Task: estimate the DFT-LDA result for MoSSe (No. 164) (remark: doubtful: it includes the strain energy of another functional's geometry).
Answer: E$_{form}$ -0.90 eV/atom

Q: What does DFT-LDA give for ordered Si$_{0.5}$Ge$_{0.125}$Sn$_{0.375}$ (No. 8) (-1.5% isotropic strain within the (001) plane)?
A: The V/N is 24.0 Å^3/atom.

Q: What does GGA-PBE give for SnRuBa$_{2}$O$_{6}$ (No. 123)?
A: The E$_{form}$ is -1.92 eV/atom.

Task: estimate the GLLB-SC result for a two-dimensional crystal of ordered In$_{0.5}$Ga$_{0.5}$S (-0.5% uniaxial strain along the shortest lattice vector).
Answer: electron band mass 0.28 m_e

Task: estimate the MACE-MPA-0 (machine-learned potential) result for MnB$_{2}$VO$_{6}$ (No. 148).
Answer: C$_{44}$ 39.64 GPa

Q: What does r²SCAN give for SiC (No. 8)?
A: The lattice constant a is 10.88 angstrom, the b-axis lattice constant is 2.819 angstrom, the unit cell dimension c is 4.516 angstrom, the ρ is 3.163 g/cm³, the mean nearest-neighbour distance is 1.749 angstrom and the cell angle beta (conventional cell) is 114.2 degrees.
Measurements on SiC (phase not stated, 6-layer polytype) find a density of 3.22 g/cm³ (ceramic, hot-pressed armor grade SiC-N, mixed 6H, 15R, 3C polytypes).

Task: estimate the r²SCAN result for Zn$_{3}$Mg$_{3}$S$_{5}$Se (No. 156) (uniaxial strain ∥ [11$\bar{2}$0]: -1.5%).
Answer: mean transverse strain ε$_{trans}$ 0.457 %

Q: What does r²SCAN give for ordered W$_{0.5}$Mo$_{0.5}$N (No. 25)?
A: The V/N is 10.2 Å^3/atom.